Calculated properties

Crystal  Symmetry  Theory  Remark  Magnetic moment [Bohr magnetons per atom]  experiment
CoBr2  P-3m1  rev-vdW-DF2  in its own antiferromagnetic order  0.00  -
trirutile CoTa2O6  -  r²SCAN+D4  in its own antiferromagnetic order  0.00  -
1T-NiTe2  -  r²SCAN+rVV10  -  0.00  -
CsGdZnTe3  Cmcm, orthorhombic  r²SCAN+rVV10  in its own antiferromagnetic order  0.00  -
half-Heusler TiCoSb  -  revPBE+D3  -  0.00  -
orthorhombic GdAlO3  -  vdW-DF3-opt2  in its own antiferromagnetic order  0.00  -
iseite (Mn2Mo3O8)  -  rev-vdW-DF2  -  0.00  -
fcc Ca  Fm-3m, cubic  MS2  -  0.13  -
TaV2 Laves phase  Fd-3m, cubic  PBE0  -  0.00  -
C15 HfV2  Fd-3m, cubic  revPBE+D3  -  0.00  -
layered LiVO2  -  r²SCAN+D3  in its own antiferromagnetic order  0.00  -
half-Heusler TiCoSn  -  LAK  -  0.01  saturation moment per atom 0.119 μB (C1_b half-Heusler)
C15 ZrZn2  Fd-3m, cubic  DFT (PBEsol)  -  0.27  saturation moment per atom 0.04 μB (magnetization measurement)
orthorhombic EuMnO3  -  r²SCAN0  -  0.40  -
C15 LuRh2  Fd-3m, cubic  r²SCAN+D3  -  0.00  -
Cs  Im-3m, cubic  revTPSS  -  0.00  -